First-principles data

low-density amorphous InGaZnO4 (5.53 g/cm³), 10 non-hydroxyl O atoms (those within 4 Å of the defect) at interstitial H (charge -1; as a hydroxyl; nearest metals Zn at 2.5 Å, Zn at 2.5 Å, In at 2.6 Å, Ga at 2.7 Å and Ga at 2.9 Å) / r²SCAN (remark: not checked against measurements; a learned potential made the glass; metals trap two of the electrons, and in HSE06 such forms are almost never as stable as charge +1; without the cell's charged background, about 0.2 eV higher per unit of positive charge) / mean initial-state O 1s binding-energy shift (relative to the same atoms without the defect) -0.06 eV
amorphous In-Ga-Zn-O (In:Ga:Zn = 3:2:1), 12 non-hydroxyl O atoms (those within 4 Å of the defect) at interstitial H (charge +1; as a hydroxyl; nearest metals In at 2.6 Å, Ga at 2.6 Å, In at 2.8 Å, In at 3.1 Å and In at 3.1 Å) / r²SCAN (remark: not checked against measurements; a learned potential made the glass; includes a lasting rearrangement of the glass; without the cell's charged background, about 0.2 eV higher per unit of positive charge) / mean initial-state O 1s binding-energy shift (relative to the same atoms without the defect) -0.10 eV
amorphous In-Ga-Zn-O (In:Ga:Zn = 2:1:3), 11 O atoms (those within 4 Å of the defect) at interstitial H (charge -1; as H on metal; nearest metals In at 1.7 Å, Ga at 2.6 Å, Zn at 2.7 Å, Ga at 2.8 Å and Zn at 3.1 Å) / r²SCAN (remark: not checked against measurements; a learned potential made the glass; usually not the lowest form at this charge; includes a lasting rearrangement of the glass; without the cell's charged background, about 0.2 eV higher per unit of positive charge) / mean initial-state O 1s binding-energy shift (relative to the same atoms without the defect) 0.01 eV
amorphous In-Ga-Zn-O (In:Ga:Zn = 1:1:2), 9 O atoms (those within 4 Å of the defect) at interstitial H (charge -1; as H on metal; nearest metals Zn at 1.7 Å, In at 2.0 Å, Zn at 2.5 Å, Ga at 3.1 Å and Zn at 3.1 Å) / r²SCAN (remark: not checked against measurements; a learned potential made the glass; usually not the lowest form at this charge; without the cell's charged background, about 0.2 eV higher per unit of positive charge) / mean initial-state O 1s binding-energy shift (relative to the same atoms without the defect) -0.17 eV
amorphous In-Ga oxide (In:Ga = 3:1), 11 non-hydroxyl O atoms (those within 4 Å of the defect) at interstitial H (charge -1; as a hydroxyl; nearest metals In at 2.7 Å, In at 2.7 Å, In at 2.7 Å, In at 2.8 Å and In at 2.9 Å) / r²SCAN (remark: not checked against measurements; a learned potential made the glass; it may ionize in a larger cell; metals trap two of the electrons, and in HSE06 such forms are almost never as stable as charge +1; without the cell's charged background, about 0.2 eV higher per unit of positive charge) / mean initial-state O 1s binding-energy shift (relative to the same atoms without the defect) 0.02 eV
amorphous In-Ga-Zn-O (In:Ga:Zn = 4:1:1), 11 O atoms (those within 4 Å of the defect) at an O vacancy (charge 0; the missing O was bonded to 2 In, 1 Ga and 1 Zn; nearest metals Ga at 1.3 Å, In at 2.0 Å, In at 2.4 Å, Zn at 2.5 Å and In at 3.5 Å) / r²SCAN (remark: not checked against measurements; a learned potential made the glass) / mean initial-state O 1s binding-energy shift (relative to the same atoms without the defect) 0.09 eV
amorphous In-Ga-Zn-O (In:Ga:Zn = 1:3:2), 22 non-hydroxyl O atoms (those within 4 Å of the defect) at an O vacancy holding two H (charge +2; as one H on metal and a hydroxyl; the missing O was bonded to 1 In, 1 Ga and 2 Zn; nearest metals Ga at 1.7 Å, Zn at 2.1 Å, Zn at 2.3 Å, In at 2.8 Å and Ga at 3.5 Å) / r²SCAN (remark: not checked against measurements; a learned potential made the glass; without the cell's charged background, about 0.2 eV higher per unit of positive charge) / mean initial-state O 1s binding-energy shift (relative to the same atoms without the defect) 0.18 eV
amorphous In-Ga-Zn oxide (In:Ga:Zn = 3:1:2), 13 O atoms (those within 4 Å of the defect) at an O vacancy (charge 0; the missing O was bonded to 2 In, 1 Ga and 1 Zn; nearest metals Ga at 1.5 Å, In at 1.9 Å, Zn at 2.0 Å, In at 2.6 Å and Ga at 3.0 Å) / r²SCAN (remark: not checked against measurements; a learned potential made the glass) / mean initial-state O 1s binding-energy shift (relative to the same atoms without the defect) 0.07 eV
amorphous In2O3, 11 O atoms (those within 4 Å of the defect) at an O vacancy (charge +2; the missing O was bonded to 4 In; nearest metals In at 2.2 Å, In at 2.3 Å, In at 2.3 Å, In at 2.7 Å and In at 3.6 Å) / r²SCAN (remark: not checked against measurements; a learned potential made the glass; includes a lasting rearrangement of the glass; without the cell's charged background, about 0.2 eV higher per unit of positive charge) / mean initial-state O 1s binding-energy shift (relative to the same atoms without the defect) 0.10 eV
amorphous In-Ga-Zn-O (In:Ga:Zn = 2:1:1), 12 O atoms (those within 4 Å of the defect) at an O vacancy (charge +2; the missing O was bonded to 2 In and 1 Ga; nearest metals In at 2.2 Å, Ga at 2.7 Å, Zn at 2.7 Å, In at 2.7 Å and Zn at 3.0 Å) / r²SCAN (remark: not checked against measurements; a learned potential made the glass; without the cell's charged background, about 0.2 eV higher per unit of positive charge) / mean initial-state O 1s binding-energy shift (relative to the same atoms without the defect) 0.26 eV
amorphous In-Ga oxide (In:Ga = 1:5), 13 non-hydroxyl O atoms (those within 4 Å of the defect) at interstitial H (charge +1; as a hydroxyl; nearest metals In at 2.4 Å, Ga at 2.5 Å, In at 2.6 Å, Ga at 3.0 Å and Ga at 3.4 Å) / r²SCAN (remark: not checked against measurements; a learned potential made the glass; without the cell's charged background, about 0.2 eV higher per unit of positive charge) / mean initial-state O 1s binding-energy shift (relative to the same atoms without the defect) 0.10 eV
amorphous In-Ga-Zn oxide (In:Ga:Zn = 2:3:1), 13 O atoms (those within 4 Å of the defect) at interstitial H (charge -1; as H on metal; nearest metals Zn at 1.6 Å, Ga at 1.9 Å, Zn at 2.3 Å, Ga at 2.8 Å and Ga at 3.0 Å) / r²SCAN (remark: not checked against measurements; a learned potential made the glass; usually not the lowest form at this charge; without the cell's charged background, about 0.2 eV higher per unit of positive charge) / mean initial-state O 1s binding-energy shift (relative to the same atoms without the defect) -0.22 eV
amorphous In-Ga-Zn-O (In:Ga:Zn = 2:1:2), 10 O atoms (those within 4 Å of the defect) at interstitial H (charge -1; as H on metal; nearest metals Zn at 1.6 Å, Zn at 1.7 Å, Ga at 2.8 Å, Zn at 3.3 Å and Ga at 3.3 Å) / r²SCAN (remark: not checked against measurements; a learned potential made the glass; usually not the lowest form at this charge; without the cell's charged background, about 0.2 eV higher per unit of positive charge) / mean initial-state O 1s binding-energy shift (relative to the same atoms without the defect) 0.04 eV
amorphous In-Ga-Zn oxide (In:Ga:Zn = 5:1:6), 18 O atoms (those within 4 Å of the defect) at an O vacancy holding one H (charge -1; as H on metal; the missing O was bonded to 2 In and 2 Zn; nearest metals Zn at 1.8 Å, In at 2.0 Å, Zn at 2.3 Å, In at 2.7 Å and In at 3.7 Å) / r²SCAN (remark: not checked against measurements; a learned potential made the glass; it may ionize in a larger cell; metals trap two of the electrons, and in HSE06 such forms are almost never as stable as charge +1; without the cell's charged background, about 0.2 eV higher per unit of positive charge) / mean initial-state O 1s binding-energy shift (relative to the same atoms without the defect) -0.14 eV
amorphous In-Ga-Zn-O (In:Ga:Zn = 4:2:3), 11 O atoms (those within 4 Å of the defect) at interstitial H (charge -1; as H on metal; nearest metals Zn at 1.7 Å, In at 2.0 Å, Ga at 2.5 Å, Zn at 3.0 Å and In at 3.1 Å) / r²SCAN (remark: not checked against measurements; a learned potential made the glass; usually not the lowest form at this charge; includes a lasting rearrangement of the glass; without the cell's charged background, about 0.2 eV higher per unit of positive charge) / mean initial-state O 1s binding-energy shift (relative to the same atoms without the defect) -0.19 eV
amorphous ternary oxide containing gallium and zinc in a mole ratio of 1 to 2, 12 non-hydroxyl O atoms (those within 4 Å of the defect) at interstitial H (charge +1; as a hydroxyl; nearest metals Zn at 2.5 Å, Zn at 2.5 Å, Zn at 2.5 Å, Zn at 2.9 Å and Ga at 2.9 Å) / r²SCAN (remark: not checked against measurements; a learned potential made the glass; without the cell's charged background, about 0.2 eV higher per unit of positive charge) / mean initial-state O 1s binding-energy shift (relative to the same atoms without the defect) 0.13 eV
monoclinic HfO2(001) between TaC(001) electrodes, model's 20 O atoms bonded to two Hf and one Ta in the monoclinic HfO2(001) in a stack / PBEsol on r2SCAN geometries (remark: atoms' shifts narrowly missed their lab check; one small model of the interface; the shift's zero is unsure by a few tenths of an eV) / mean initial-state O 1s binding-energy shift (relative to the mean line 3 to 5.5 Å from the metal in the monoclinic HfO2(001)) -0.31 eV / lowest initial-state O 1s binding-energy shift (relative to the mean line 3 to 5.5 Å from the metal in the monoclinic HfO2(001)) -0.55 eV / highest initial-state O 1s binding-energy shift (relative to the mean line 3 to 5.5 Å from the metal in the monoclinic HfO2(001)) -0.01 eV
a-HfO2 between platinum (111) contacts, model's 49 O atoms bonded to three Hf in the amorphous HfO2 in a stack / PBEsol on r2SCAN geometries (remark: atoms' shifts narrowly missed their lab check; one small model of the interface; the stack has a lower, rebuilt form; the shift's zero is unsure by a few tenths of an eV) / mean initial-state O 1s binding-energy shift (relative to the mean line 3 to 5.5 Å from the metal in the amorphous HfO2) -0.11 eV / lowest initial-state O 1s binding-energy shift (relative to the mean line 3 to 5.5 Å from the metal in the amorphous HfO2) -0.56 eV / highest initial-state O 1s binding-energy shift (relative to the mean line 3 to 5.5 Å from the metal in the amorphous HfO2) 0.42 eV
amorphous In-Ga-Zn-O (In:Ga:Zn = 1:3:6), 18 O atoms (those within 4 Å of the defect) at an O vacancy holding one H (charge -1; as H on metal; the missing O was bonded to 1 Ga and 2 Zn; nearest metals Ga at 1.5 Å, Zn at 1.7 Å, Zn at 1.8 Å, Zn at 2.7 Å and Ga at 3.3 Å) / r²SCAN (remark: not checked against measurements; a learned potential made the glass; metals trap two of the electrons, and in HSE06 such forms are almost never as stable as charge +1; without the cell's charged background, about 0.2 eV higher per unit of positive charge) / mean initial-state O 1s binding-energy shift (relative to the same atoms without the defect) -0.17 eV
amorphous Ga2O3, 13 O atoms (those within 4 Å of the defect) at interstitial H (charge -1; as H on metal; nearest metals Ga at 1.6 Å, Ga at 2.0 Å, Ga at 2.7 Å, Ga at 2.8 Å and Ga at 3.2 Å) / r²SCAN (remark: not checked against measurements; a learned potential made the glass; usually not the lowest form at this charge; without the cell's charged background, about 0.2 eV higher per unit of positive charge) / mean initial-state O 1s binding-energy shift (relative to the same atoms without the defect) -0.04 eV
all-amorphous HfO2-on-InGa3Zn2O8 stack, model's 49 O atoms bonded to three Hf in the amorphous HfO2 in a stack / PBEsol on HSE06 geometries (remark: atoms' shifts narrowly missed their lab check; one small model of the interface; includes this model's interface dipole) / mean initial-state O 1s binding-energy shift (relative to the mean line inside the amorphous InGa3Zn2O8) -0.77 eV / lowest initial-state O 1s binding-energy shift (relative to the mean line inside the amorphous InGa3Zn2O8) -1.20 eV / highest initial-state O 1s binding-energy shift (relative to the mean line inside the amorphous InGa3Zn2O8) -0.40 eV
amorphous SiO2 on amorphous InGaZnO4 (model 2), model's 2 O atoms bonded to three Zn and one In in the amorphous InGaZnO4 in a stack / PBEsol on HSE06 geometries (remark: atoms' shifts narrowly missed their lab check; one small model of the interface) / mean initial-state O 1s binding-energy shift (relative to the mean line inside the amorphous InGaZnO4) -0.23 eV / lowest initial-state O 1s binding-energy shift (relative to the mean line inside the amorphous InGaZnO4) -0.32 eV / highest initial-state O 1s binding-energy shift (relative to the mean line inside the amorphous InGaZnO4) -0.14 eV
amorphous In-Ga-Zn-O (In:Ga:Zn = 1:1:4), 11 non-hydroxyl O atoms (those within 4 Å of the defect) at interstitial H (charge -1; as a hydroxyl; nearest metals Ga at 2.5 Å, In at 2.5 Å, In at 2.6 Å, In at 2.7 Å and Zn at 2.8 Å) / r²SCAN (remark: not checked against measurements; a learned potential made the glass; it may ionize in a larger cell; metals trap two of the electrons, and in HSE06 such forms are almost never as stable as charge +1; includes a lasting rearrangement of the glass; without the cell's charged background, about 0.2 eV higher per unit of positive charge) / mean initial-state O 1s binding-energy shift (relative to the same atoms without the defect) 0.01 eV
amorphous In-Ga-Zn oxide (In:Ga:Zn = 1:2:1), 15 O atoms (those within 4 Å of the defect) at an O vacancy holding two H (charge 0; as two H on metals; the missing O was bonded to 1 In, 2 Ga and 1 Zn; nearest metals Ga at 1.8 Å, Ga at 2.1 Å, In at 2.1 Å, Zn at 2.6 Å and Zn at 3.6 Å) / r²SCAN (remark: not checked against measurements; a learned potential made the glass) / mean initial-state O 1s binding-energy shift (relative to the same atoms without the defect) 0.02 eV
SiO2 on Si0.75Ge0.25(001) strained to Si, model's 68 O atoms bonded to two Si in the amorphous SiO2 in a stack / PBEsol on HSE06 geometries (remark: atoms' shifts narrowly missed their lab check; one small model of the interface; the alloy is an ordered stand-in) / mean initial-state O 1s binding-energy shift (relative to the mean line inside the amorphous SiO2) 0.04 eV / lowest initial-state O 1s binding-energy shift (relative to the mean line inside the amorphous SiO2) -0.26 eV / highest initial-state O 1s binding-energy shift (relative to the mean line inside the amorphous SiO2) 0.36 eV
amorphous Al2O3 on amorphous Si3N4, model's 3 O atoms bonded to one Al and one Si in the amorphous Al2O3 in a stack / PBEsol on HSE06 geometries (remark: atoms' shifts narrowly missed their lab check; one small model of the interface) / mean initial-state O 1s binding-energy shift (relative to the mean line inside the amorphous Al2O3) -0.88 eV / lowest initial-state O 1s binding-energy shift (relative to the mean line inside the amorphous Al2O3) -0.94 eV / highest initial-state O 1s binding-energy shift (relative to the mean line inside the amorphous Al2O3) -0.83 eV
all-amorphous Al2O3-on-InGaZn4O7 stack, model's 7 O atoms bonded to two Al and one Zn in the amorphous Al2O3 in a stack / PBEsol on HSE06 geometries (remark: atoms' shifts narrowly missed their lab check; one small model of the interface; includes this model's interface dipole) / mean initial-state O 1s binding-energy shift (relative to the mean line inside the amorphous InGaZn4O7) -0.60 eV / lowest initial-state O 1s binding-energy shift (relative to the mean line inside the amorphous InGaZn4O7) -1.06 eV / highest initial-state O 1s binding-energy shift (relative to the mean line inside the amorphous InGaZn4O7) -0.18 eV
a-HfO2 between tungsten (110) contacts, model's 34 O atoms bonded to four Hf in the amorphous HfO2 in a stack / PBEsol on r2SCAN geometries (remark: atoms' shifts narrowly missed their lab check; one small model of the interface; the stack has a lower, rebuilt form; the shift's zero is unsure by a few tenths of an eV) / mean initial-state O 1s binding-energy shift (relative to the mean line 3 to 5.5 Å from the metal in the amorphous HfO2) 0.22 eV / lowest initial-state O 1s binding-energy shift (relative to the mean line 3 to 5.5 Å from the metal in the amorphous HfO2) -0.38 eV / highest initial-state O 1s binding-energy shift (relative to the mean line 3 to 5.5 Å from the metal in the amorphous HfO2) 0.65 eV
amorphous In-Ga-Zn oxide (In:Ga:Zn = 2:2:1), 98 O atoms, defect-free, quenched sample 2 / r²SCAN (remark: not checked against measurements; a learned potential made the glass) / mean initial-state O 1s binding-energy shift (of the 5 bonded to 3 In, relative to the mean of all) -0.36 eV / mean initial-state O 1s binding-energy shift (of the 4 bonded to 3 In and 1 Zn, relative to the mean of all) 0.01 eV / mean initial-state O 1s binding-energy shift (of the 14 bonded to 1 In and 2 Ga, relative to the mean of all) -0.02 eV / mean initial-state O 1s binding-energy shift (of the 11 bonded to 1 In, 1 Ga and 1 Zn, relative to the mean of all) -0.02 eV / mean initial-state O 1s binding-energy shift (of the 5 bonded to 1 In, 1 Ga and 2 Zn, relative to the mean of all) 0.21 eV
Al2O3 (amorphous) on In2O3(001) (bixbyite), model's 11 O atoms bonded to two In and one Al in the bixbyite In2O3 in a stack / PBEsol on HSE06 geometries (remark: atoms' shifts narrowly missed their lab check; one small model of the interface) / mean initial-state O 1s binding-energy shift (relative to the mean line inside the bixbyite In2O3) -0.63 eV / lowest initial-state O 1s binding-energy shift (relative to the mean line inside the bixbyite In2O3) -0.94 eV / highest initial-state O 1s binding-energy shift (relative to the mean line inside the bixbyite In2O3) -0.19 eV
amorphous In-Ga-Zn-O (In:Ga:Zn = 3:1:1), 13 O atoms (those within 4 Å of the defect) at an O vacancy holding one H (charge -1; as H on metal; the missing O was bonded to 3 In and 1 Ga; nearest metals Ga at 1.7 Å, In at 2.4 Å, In at 2.6 Å, In at 2.9 Å and In at 3.4 Å) / r²SCAN (remark: not checked against measurements; a learned potential made the glass; it may ionize in a larger cell; metals trap two of the electrons, and in HSE06 such forms are almost never as stable as charge +1; includes a lasting rearrangement of the glass; without the cell's charged background, about 0.2 eV higher per unit of positive charge) / mean initial-state O 1s binding-energy shift (relative to the same atoms without the defect) -0.17 eV
amorphous ternary oxide containing indium and zinc in a mole ratio of 1 to 3, 13 O atoms (those within 4 Å of the defect) at an O vacancy (charge +2; the missing O was bonded to 2 In and 2 Zn; nearest metals In at 2.2 Å, Zn at 2.5 Å, Zn at 2.5 Å, In at 2.7 Å and In at 3.2 Å) / r²SCAN (remark: not checked against measurements; a learned potential made the glass; without the cell's charged background, about 0.2 eV higher per unit of positive charge) / mean initial-state O 1s binding-energy shift (relative to the same atoms without the defect) 0.13 eV